We ran GGA-PBEsol on a Si_As center in hexagonal Hf₆MnAs₂ in P-62m (site fraction 1/6) and found that its density of states within about 0.4 eV of the Fermi level is 0.838 states/eV per atom, its spin polarisation near the Fermi level is -0.09 %, its net spin moment of the cell is 2.022 μB and its largest spin moment on one atom is 0.563 μB.
When a v_N× center (next to 2 Al and 2 Ga) in monoclinic Ga₃AlN₂As₂ in Pm (cell size N_atoms = 32) is calculated with HISS, the density of states within about 0.4 eV of the Fermi level is 0.098 states/eV per atom.
When a Ge_In× center in cubic InNiGe in F-43m (cell size N_atoms = 24) is calculated with HSE, the density of states within about 0.4 eV of the Fermi level is 0.297 states/eV per atom.
We ran GGA-PBEsol on orthorhombic ZrPtGa₂ in Pnma and found that its density of states within about 0.4 eV of the Fermi level is 0.249 states/eV per atom, its shear modulus (Hill average) is 79.00 GPa, its Young's modulus (Hill average) is 201.3 GPa, its Poisson's ratio (Hill average) is 0.274, its longitudinal speed of sound in a polycrystal is 4.857 km/s and its transverse speed of sound in a polycrystal is 2.709 km/s.
When Zr3AlN in Cmcm is calculated with r²SCAN, the density of states within about 0.4 eV of the Fermi level is 0.548 states/eV per atom.
When a Cl_Se center (6-fold site) in trigonal Nb₆SnSe₈ in P-3 (site fraction 1/16) is calculated with DFT-LDA (remark: doubtful: the average over energy may be far from the value at the Fermi level itself, and can even change the other way), the density of states within about 0.4 eV of the Fermi level is 0.367 states/eV per atom.
When cubic ScNi₄Au in F-43m is calculated with v2-sregTM, the density of states within about 0.4 eV of the Fermi level is 1.051 states/eV per atom.
When orthorhombic Sc₆Au₅Ag in Cmmm is calculated with HSEsol, the density of states within about 0.4 eV of the Fermi level is 0.514 states/eV per atom.
We ran DFT-LDA on hexagonal Y₂Ni₂Te in P-6m2 and found that its density of states within about 0.4 eV of the Fermi level is 0.868 states/eV per atom.
We ran r²SCAN on a Si_C center in monoclinic Ti₃TaC in C2/m (site fraction 1/6) and found that its density of states within about 0.4 eV of the Fermi level is 0.943 states/eV per atom.
When tetragonal Cd₄Zr₃ScBi₄ in I-42m is calculated with BEEF-vdW, the density of states within about 0.4 eV of the Fermi level is 0.602 states/eV per atom and the energy of mixing from CdScBi and CdZrBi in the P4/nmm structure is 16.05 meV/atom.
When monoclinic InGa₂Al₂As₅ in Cm is calculated with GGA-PBEsol, the density of states within about 0.4 eV of the Fermi level is 0.459 states/eV per atom.